Calculated properties

[r²SCAN] InZrTe in P4/nmm, #129: E_f = -0.39 eV/atom
[r²SCAN] LaAu5F8 in I-4m2, #119: E_f = -1.65 eV/atom